Computed values

compound	case	functional	remark	³¹P Fermi contact hyperfine constant [MHz]	axial hyperfine parameter b of phosphorus-31 (with A∥ = a + 2b) [MHz]
zinc blende gallium(III) phosphide	Zr(Ga) center, charge -1, spin 1, about Td symmetry, nucleus: P with 4 Ga at 2.35 to 2.37 Å, 4.53 Å from the atom with the most spin, mean of 12 alike	r2SCAN on HSE06 geometries	the isotropic part lacks core polarization	-1.49	0.57